Ni4CuAgTe8 (space group F-43m, no. 216)
functional: PBE
remark: doubtful: it includes the strain energy of another functional's geometry
mixing energy relative to Ni2AgTe4 and Ni2CuTe4 in the Fd-3m structure: 5.323 meV/atom